formula & symmetry & case & theory & remark & energy relative to the unstrained cell [meV/atom] & mean in-plane stress, positive in tension [GPa] \\
\hline
GeSi3 & P3m1 & +2.4% biaxial strain in the (0001) plane & mBEEF & doubtful: the cells may differ in a second way, such as a distortion that only some of them made, so their differences needn't come from the stated change & 14.77 & 4.479 \\
orthorhombic IrAsTe & Pmn2$_{1}$, No. 31 & -2% biaxial strain parallel to (100) & optB86b-vdW & - & 13.53 & -5.461 \\